| compound | symmetry | method | remark | mixing energy relative to H2CdO2 and H2MgO2 in the P-3m1 structure [meV atom⁻¹] |
|---|---|---|---|---|
| H4MgCdO4 | C2/m | LDA | doubtful: it includes the strain energy of another functional's geometry | 10.52 |